{"compound": "alpha-titanium", "method": "r2SCAN", "total magnetic moment per atom [μB/atom]": 0.00}
{"compound": "ZrNb2Tc", "space_group": "Immm", "system": "(112) surface", "method": "r2SCAN", "E_surf [J/m²]": 2.28}